Simulation summary

| compound | case | theory | remark | result |
|---|---|---|---|---|
| Si(001)-(2×1):Cl surface, apart from the reacting sites | reaction Ga(C2H5)3(g) → Ga(C2H5)2* + C2H5* (dissociative adsorption) at the two atoms of one dimer (bare Si and bare Si), surface cell area 2.36 nm² | r2SCAN+rVV10 | - | ZPE contribution to the overall reaction energy, from the separated reactants to the product 0.08 eV |
| β-Si3N4(0001) bearing 6.0 NH2 groups and 6.0 NH groups per nm² | reaction N-SiH2Cl* + N2H4 → N-SiH2(NHNH2)* + HCl (co-reactant's ligand exchange; following N-H* + SiH2Cl2 → N-SiH2Cl* + HCl; the grafted Si is bonded to one NH of the surface), surface cell area 1.50 nm² | r2SCAN+rVV10 | other bonds change too | zero-point vibrational contribution to the energy of reaction, from isolated reactants to isolated products -0.11 eV |
| biaxially strained (−1.5%) clean Ge(001)-(2×1) | reaction BH3(g) → BH2* + H* (dissociative adsorption) at the two atoms of one dimer (bare Ge and bare Ge), surface cell area 2.48 nm² | r2SCAN+rVV10 | other bonds change too | ZPE contribution to the overall reaction energy, from the separated reactants to the product 0.06 eV |
| otherwise clean Si(001)-2×1, with its top layer of Ge | reaction SiHCl2* → SiCl2* + H* (decomposition of an adsorbed fragment; the group's H moves to a surface Ge atom that is two bonds from its site, and its Si atom bonds to a surface Ge atom that is three or more bonds from its site) at the two atoms of one dimer (Ge-SiHCl2 and Ge-H), 2.36 nm² cell | r2SCAN+rVV10 | a bare dimer is flat rather than buckled in some state | zero-point energy correction to the reaction energy -0.02 eV |